At the HSE06 hybrid DFT level, a (100)-oriented GePtSi₂Zr₂ surface (Pmn2₁, orthorhombic) (film 4.0 angstroms in thickness) shows a calculated E_gap of 0.0 eV.

According to HSE06 hybrid DFT, the (110) surface of YTaO4 (I41md) (12.2 Å film) has a calculated E_gap of 5.1 eV. Experiment gives bulk YTaO4 (phase not stated) an optical gap of 5.0 eV (luminescence excitation spectrum).

At the HISS level, PtSe₈SnTi₂ (C2/m, monoclinic) shows a calculated E_gap of 0.9 eV.

At the SCAN+rVV10 level, the (10-10) surface of Ca2CuAl3 (P63/mmc) (14.5 Å film) shows a calculated E_gap of 0.0 eV.

At the WC level, AsBa₂GaP (Pmmn, orthorhombic) shows a calculated E_gap of 0.0 eV.

According to HSEsol+SOC, a (100)-oriented Cd₂MgS₃ surface (Cmc2₁, orthorhombic) (film 6.1 angstroms in thickness) has a calculated E_gap of 3.4 eV.

According to rev-vdW-DF2, HgLaPd (P6̄2m, hexagonal) has a calculated E_gap of 0.0 eV.

At the HISS level, Sc5Ru4Rh (P4/mmm) shows a calculated E_gap of 0.0 eV.

At the r2SCAN meta-GGA level, a (112̄0)-oriented Al₂Ga₂LaY surface (P3̄m1, trigonal) (film 8.6 angstroms in thickness) shows a calculated E_gap of 0.0 eV.

At the HISS level, a (110) surface slab of PdSn (thickness ~10 Å, Pb replacing the outermost Sn atoms) shows a calculated E_gap of 0.0 eV.

According to r2SCAN meta-GGA, a (110) surface slab of Ge₄IrPt (thickness ~8 Å, Ru replacing the outermost Ir atoms) has a calculated E_gap of 0.0 eV.

At the r2SCAN meta-GGA level, a (110)-oriented AgInIrMg surface (F4̄3m, cubic) (film 6.8 angstroms in thickness) shows a calculated E_gap of 0.0 eV.

According to HSEsol+SOC, NiZn₅ (Amm2, orthorhombic) has a calculated E_gap of 0.0 eV.

At the HSE06 hybrid DFT level, As₂SSc₃ (Immm, orthorhombic) shows a calculated E_gap of 0.0 eV.

At the DFT (PBEsol) level, RuSc₂Sn (P4/mmm, tetragonal) shows a calculated E_gap of 0.0 eV.

According to HSE06 hybrid DFT, a (010)-oriented Ga₂In₄Sr₃ surface (C2/m, monoclinic) (film 9.7 angstroms in thickness) has a calculated E_gap of 0.0 eV.

According to rMS-RPBEl, AgIn5 (P4/mmm) has a calculated E_gap of 0.0 eV.

According to HSE06 hybrid DFT, a (112̄0)-oriented BaCa₂Ga₂Zn₂ surface (R3̄m, rhombohedral) (film 11.4 angstroms in thickness) has a calculated E_gap of 0.0 eV.

According to HSE06 hybrid DFT, the (100) surface of SrCu2SiS4 (I-42m) (6.1 Å film) has a calculated E_gap of 2.5 eV. When bulk SrCu2SiS4 (trigonal) is measured, the band gap is 3.4 eV.

At the HISS level, the (101) surface of Sc3CuAl2 (P4/mmm) (6.1 Å film) shows a calculated E_gap of 0.0 eV.

According to HSE06 hybrid DFT, a (010)-oriented Sc₇Y₃ surface (C2/m, monoclinic) (film 4.7 angstroms in thickness) has a calculated E_gap of 0.0 eV.

At the HSE06 hybrid DFT level, a (010)-oriented Ca₂GeNi₂ surface (C2/c, monoclinic) (film 11.0 angstroms in thickness) shows a calculated E_gap of 0.0 eV.

At the SG4 level, a (112̄0)-oriented Mo₄Ta₂W₃ surface (P3̄m1, trigonal) (film 8.9 angstroms in thickness) shows a calculated E_gap of 0.0 eV.

According to HSE06 hybrid DFT, a (101̄0)-oriented Nb₂Ni₃Si Laves phase surface (film 4.2 angstroms in thickness) has a calculated E_gap of 0.0 eV.

According to PBEsol+DMFT, a (100)-oriented CaRhSi surface (P4/nmm, tetragonal) (film 4.1 angstroms in thickness) has a calculated E_gap of 0.0 eV.

At the HSE06 hybrid DFT level, a (112̄0)-oriented As₂Au₂BaCa surface (P3̄m1, trigonal) (film 4.5 angstroms in thickness) shows a calculated E_gap of 1.2 eV.

At the HISS level, tungsten dinitride (WN₂) (P6₄22, hexagonal) shows a calculated E_gap of 2.0 eV.

At the PBEsol+DMFT level, a (001)-oriented CuPd₃Zn surface (Cmcm, orthorhombic) (film 8.1 angstroms in thickness) shows a calculated E_gap of 0.0 eV.

According to HSE06 hybrid DFT, a (100)-oriented Ni₃Ta₂ surface (P4/nmm, tetragonal) (film 7.8 angstroms in thickness) has a calculated E_gap of 0.0 eV.

According to HSE06 hybrid DFT, Y2SnC (R-3m) has a calculated E_gap of 0.0 eV.

According to DFT-LDA, a (001)-oriented N₃YZr₂ surface (I4/mmm, tetragonal) (film 7.0 angstroms in thickness) has a calculated E_gap of 0.0 eV.

According to r2SCAN meta-GGA, RuTi₄ (R3̄m, rhombohedral) has a calculated E_gap of 0.0 eV.